indium(II) selenide in Pnnm was studied in r2SCAN+rVV10, where its shear modulus equals 20 GPa and its Young's modulus equals 50 GPa.
NaK₂SbSe₂S₂ in Fmm2 was studied in r2SCAN+rVV10, where its volume equals 27.6 Å³ per atom.
Within strained cells' levels (r2SCAN, without spin-orbit coupling), ordered Sn₀.₂Ge₀.₈Te in R3m (temperature: 600, bands: hse06, carriers: electrons, doping: 19) is found to have an electrons' deformation potential of 2.9 eV.
Within r2SCAN+rVV10, In₄CdAg₃ in I4/mmm is found to have a density of 8.92 g/cm³, an energy above competing phases of 82 meV/atom, a cohesive energy of 2.64 eV/atom and a states at Fermi level of 0.30 per eV per atom.